According to r²SCAN, an O atom (neighbours Ga at 1.85 Å (which has 5 O), Zn at 2.07 Å (5 O), In at 2.12 Å (6 O); H at 2.16 Å; 2.16 Å from the defect) at interstitial H (charge 0; as H on metal; nearest metals Zn at 1.8 Å, Ga at 2.2 Å, Zn at 2.4 Å, Zn at 2.6 Å and Ga at 2.7 Å) in amorphous InGaZnO4 (cooled at 3 K/ps) (remark: a learned potential made the glass; this form is never the stable one in HSE06) has a s-projected atomic spin population (PAW sphere) of 0.005 electrons and a p component of the local spin magnetization in the PAW sphere of 0.136 electrons.